First-principles data

| compound | symmetry | system | functional | remark | result |
|---|---|---|---|---|---|
| BaPd3Ga2 | P6/mmm | - | r2SCAN+SOC | - | electronic density of states near the Fermi level (within about 0.4 eV) 0.307 states/eV per atom |
| Cr16Si2Al9 | Fmm2 | far pair | HSE06 hybrid DFT | - | electronic density of states near the Fermi level (within about 0.4 eV) 0.456 states/eV per atom |
| HfPdAgAl | F-43m | Ge substituting for Al, 1 in 8 | r2SCAN meta-GGA | - | electronic density of states near the Fermi level (within about 0.4 eV) 0.344 states/eV per atom |
| LaCuO3 | R-3c | Mg-on-La substitution, 25% Mg substitution | r2SCAN meta-GGA | - | electronic density of states near the Fermi level (within about 0.4 eV) 0.263 states/eV per atom |
| La2Rh4Ge3Si | P-4m2 | neutral Ge-on-Si antisite, 40-atom cell | vdW-DF3-opt2 | - | electronic density of states near the Fermi level (within about 0.4 eV) 0.617 states/eV per atom |
| Sr2LaRh | Cm | - | SG4 | - | electronic density of states near the Fermi level (within about 0.4 eV) 0.847 states/eV per atom |
| α-Sr2VO4 | - | - | WC | - | electronic density of states near the Fermi level (within about 0.4 eV) 0.285 states/eV per atom; electron spin polarization in an energy window around EF 77.19 %; largest atomic spin magnetic moment 0.782 Bohr magnetons |
| YPt2Cu | P4/mmm | neutral H at an interstitial site, supercell size: 32 atoms | DFT-LDA | - | electronic density of states near the Fermi level (within about 0.4 eV) 0.209 states/eV per atom |
| D022 NbAl3 | I4/mmm | - | MN15-L | - | electronic density of states near the Fermi level (within about 0.4 eV) 0.157 states/eV per atom |
| LaYBiTe | R3m | - | rMS-RPBEl | - | electronic density of states near the Fermi level (within about 0.4 eV) 0.461 states/eV per atom |
| orthorhombic WP2 | - | Fe-on-W substitution, 1/12 substitution | r2SCAN meta-GGA | - | electronic density of states near the Fermi level (within about 0.4 eV) 0.188 states/eV per atom; electron spin polarization in an energy window around EF 13.82 %; total magnetic moment per cell 1.805 Bohr magnetons; largest atomic spin magnetic moment 2.052 Bohr magnetons |
| Mn2Fe4PdNi5 | P2/m | neutral Mn on the Ni site (next to 4 Fe, 4 Mn, 2 Ni and 2 Pd), supercell size: 24 atoms | optPBE-vdW | doubtful | electronic density of states near the Fermi level (within about 0.4 eV) 1.050 states/eV per atom; electron spin polarization in an energy window around EF 1.67 %; total magnetic moment per cell 31.75 Bohr magnetons; largest atomic spin magnetic moment 2.705 Bohr magnetons |